Calculated properties

crystal	space group	case	functional	remark	result	lab value
La3ZnN	P4/mmm	-	DFT (LDA)	-	N(E) within ~0.4 eV of EF 0.793 states/eV per atom	-
LiTl2AlCl6	Fm-3m	-	rSCAN	-	cell volume per atom 23 Å³ per atom	-
Ca6SiGeO2	Fm-3m	-	DFT (LDA)	doubtful: the cell and its end members may not have kept one structure	ΔE_mix vs. Pm-3m Ca3GeO and Pm-3m Ca3SiO 0.001 meV atom⁻¹	-
TiNH	F-43m	-	DFT-PBEsol	without LO-TO splitting	highest optical phonon frequency at Γ 1099 cm⁻¹	-
hexagonal lanthanum(III) oxide	-	-0.75% axial strain in the [1-100] direction	DFT-r2SCAN	-	wavenumber of the lowest-lying optical phonon at the Brillouin zone centre (negative if imaginary) 101.9 cm⁻¹; average electronic part of the relative permittivity 4.449; zero-frequency electronic refractive index (directional average) 2.109	unstrained La2O3 (P-3m1): electronic permittivity = 4 (from refractive index squared), refractive index = 2.03 (at 589 nm)
AgMgInSe3	Cm	-	PET-OMat-S (machine-learned potential)	without LO-TO splitting	highest optical phonon frequency at Γ 278 cm⁻¹	-
ScInSb2S6	R3m	-	evGW@r2SCAN	-	calculated direct band gap 1.309 eV	-
AlP	P42/mnm	+1.5% biaxial strain in the (100) plane, other dimensions held	DFT-r2SCAN	-	E_strain 5.898 meV atom⁻¹; mean in-plane stress (negative in compression) 2.878 GPa	-
ScInS3	P21/m	+0.75% uniaxial strain along [010]	rVV10	-	E_strain 0.328 meV atom⁻¹; stress along the uniaxial loading direction (positive for tension) 0.559 GPa	-
InGa2Al2P5	I-4m2	-	GFN1-xTB (tight binding)	-	G_VRH 35.66 GPa; E_VRH 91.71 GPa; elastic constant C11 124.6 GPa; elastic constant C12 33.28 GPa; elastic constant C13 55.97 GPa; elastic constant C33 102.2 GPa	-
Hg3SeTe2	I-4m2	-	PET-OMAD-S (machine-learned potential)	-	wavenumber of the lowest-lying optical phonon at the Brillouin zone centre (negative if imaginary) 13.80 cm⁻¹	-
Hf2Ir	I4/mcm	-	DFT-PBEsol	-	N(E) within ~0.2 eV of EF 0.967 states/eV per atom	-